* SrYMg4Pt2 (space group Amm2), -1% uniaxial strain along [100]: HSE06 average volume per atom 23.1 Å3/atom